Calculated properties

orthorhombic Ag₂AuBi [Cmcm]
functional: DFT-r2SCAN
colour CIELAB (L*): 86
colour CIELAB (a*): -1
colour CIELAB (b*): 5
colour CIELAB (C*): 5

monoclinic Hf₂AuGa₃ [Cm]
functional: DFT-r2SCAN
colour CIELAB (L*): 76
colour CIELAB (a*): -1
colour CIELAB (b*): 0.00
colour CIELAB (C*): 1

tetragonal CrIr₅P [P4/mmm]
functional: DFT-r2SCAN
colour CIELAB (L*): 80
colour CIELAB (a*): 6
colour CIELAB (b*): 0.00
colour CIELAB (C*): 6

tetragonal mercury monoxide
functional: DFT-r2SCAN
colour CIELAB (L*): 60
colour CIELAB (a*): 0.00
colour CIELAB (b*): 4
colour CIELAB (C*): 4

Sc5PtCu4 [P4/mmm]
functional: DFT-r2SCAN
colour CIELAB (L*): 70
colour CIELAB (a*): 8
colour CIELAB (b*): 18
colour CIELAB (C*): 20

Y4P3Te [P63/mmc]
functional: DFT-r2SCAN
colour CIELAB (L*): 63
colour CIELAB (a*): -1
colour CIELAB (b*): -6
colour CIELAB (C*): 6

hexagonal LaYRh₄Sn₂ [P6̄m2]
functional: DFT-r2SCAN
colour CIELAB (L*): 79
colour CIELAB (a*): -3
colour CIELAB (b*): 6
colour CIELAB (C*): 7

tetragonal Mg₅Rh₄Bi [P4/mmm]
functional: DFT-r2SCAN
colour CIELAB (L*): 85
colour CIELAB (a*): 3
colour CIELAB (b*): 6
colour CIELAB (C*): 7

orthorhombic ScZn₂Al [Cmcm]
functional: DFT-r2SCAN
colour CIELAB (L*): 81
colour CIELAB (a*): -1
colour CIELAB (b*): 1
colour CIELAB (C*): 1

TiV2Co9 [P4/mmm]
functional: DFT-r2SCAN
colour CIELAB (L*): 85
colour CIELAB (a*): 0.00
colour CIELAB (b*): 2
colour CIELAB (C*): 2

tetragonal YTa₂Si₂ [I4/mmm]
functional: DFT-r2SCAN
colour CIELAB (L*): 77
colour CIELAB (a*): 1
colour CIELAB (b*): 2
colour CIELAB (C*): 2

YB2C [Pbam]
functional: DFT-r2SCAN
colour CIELAB (L*): 65
colour CIELAB (a*): 3
colour CIELAB (b*): 7
colour CIELAB (C*): 8

monoclinic La₄PTeS₂ [P2/m]
functional: r²SCAN+rVV10
colour CIELAB (L*): 46
colour CIELAB (a*): -7
colour CIELAB (b*): -15
colour CIELAB (C*): 16

orthorhombic ScMg₆Zn₆ [Immm]
functional: DFT-r2SCAN
colour CIELAB (L*): 89
colour CIELAB (a*): 0.00
colour CIELAB (b*): -1
colour CIELAB (C*): 1

orthorhombic CuAg₂Zn₆ [Cmmm]
functional: DFT-r2SCAN
colour CIELAB (L*): 86
colour CIELAB (a*): 4
colour CIELAB (b*): 1
colour CIELAB (C*): 4

tetragonal AgAl₄ [I4/mmm]
functional: DFT-r2SCAN
colour CIELAB (L*): 93
colour CIELAB (a*): 0.00
colour CIELAB (b*): -3
colour CIELAB (C*): 3

Zr3Ir2Au3 [P-62m]
functional: DFT-r2SCAN
colour CIELAB (L*): 75
colour CIELAB (a*): 4
colour CIELAB (b*): -2
colour CIELAB (C*): 5

rhombohedral BaYbAsBr [R3m]
functional: r²SCAN+rVV10
colour CIELAB (L*): 55
colour CIELAB (a*): -1
colour CIELAB (b*): 0.00
colour CIELAB (C*): 1

monoclinic Ca₂Pd₆Bi [C2/m]
functional: DFT-r2SCAN
colour CIELAB (L*): 79
colour CIELAB (a*): -1
colour CIELAB (b*): 5
colour CIELAB (C*): 5

tetragonal PrMgSn [I4/mmm]
functional: DFT-r2SCAN
colour CIELAB (L*): 72
colour CIELAB (a*): 1
colour CIELAB (b*): 0.00
colour CIELAB (C*): 1

tetragonal CaTaIr [P4/nmm]
functional: DFT-r2SCAN
colour CIELAB (L*): 71
colour CIELAB (a*): -3
colour CIELAB (b*): 9
colour CIELAB (C*): 10

tetragonal Sc₂Ga₈Al [P4/mmm]
functional: DFT-r2SCAN
colour CIELAB (L*): 88
colour CIELAB (a*): -1
colour CIELAB (b*): 1
colour CIELAB (C*): 1

tetragonal Sr₂Ir₄Ge₃As [P4̄m2]
functional: DFT-r2SCAN
colour CIELAB (L*): 77
colour CIELAB (a*): 2
colour CIELAB (b*): 8
colour CIELAB (C*): 9

tetragonal BaPt₃Ga₄ [P4/mmm]
functional: DFT-r2SCAN
colour CIELAB (L*): 82
colour CIELAB (a*): -4
colour CIELAB (b*): 7
colour CIELAB (C*): 8

cubic MgAg₇ [Fm3̄m]
functional: DFT-r2SCAN
colour CIELAB (L*): 97
colour CIELAB (a*): -2
colour CIELAB (b*): 7
colour CIELAB (C*): 8

tetragonal NiZnSi [P4/nmm]
functional: DFT-r2SCAN
colour CIELAB (L*): 75
colour CIELAB (a*): -2
colour CIELAB (b*): 4
colour CIELAB (C*): 4

La2Rh6GeB [Pmmn]
functional: DFT-r2SCAN
colour CIELAB (L*): 78
colour CIELAB (a*): 1
colour CIELAB (b*): 2
colour CIELAB (C*): 2

tetragonal Ba₅Cu₂In [I4/mcm]
functional: DFT-r2SCAN
colour CIELAB (L*): 79
colour CIELAB (a*): -4
colour CIELAB (b*): 12
colour CIELAB (C*): 13

La8Zn [I4/mmm]
functional: DFT-r2SCAN
colour CIELAB (L*): 90
colour CIELAB (a*): -1
colour CIELAB (b*): 0.00
colour CIELAB (C*): 1

tetragonal BaMgRu₂Ge₂ [P4mm]
functional: DFT-r2SCAN
colour CIELAB (L*): 71
colour CIELAB (a*): -4
colour CIELAB (b*): 3
colour CIELAB (C*): 5

trigonal Ti₅Mn₄ [P3̄m1]
functional: DFT-r2SCAN
colour CIELAB (L*): 73
colour CIELAB (a*): 1
colour CIELAB (b*): -2
colour CIELAB (C*): 2

hexagonal hafnium monosulfide (HfS) [P6₃/mmc]
functional: DFT-r2SCAN
colour CIELAB (L*): 76
colour CIELAB (a*): 2
colour CIELAB (b*): 3
colour CIELAB (C*): 4